Computed values

Crystal	Symmetry	Case	Theory	Surface energy per unit area [J/m^2]
ordered Hg0.25Zn0.75Te	I-42m	(001)-oriented surface	r2SCAN meta-GGA	0.39
Sc6CAs2	P21/c	(10-2)-oriented surface	r2SCAN meta-GGA	1.27
β-K2SO4-type Ba2SiO4	-	(011)-oriented surface	r2SCAN meta-GGA	0.84
Al8CoSc2	P4/mmm	(100)-oriented surface, spin polarisation off	r2SCAN meta-GGA	1.64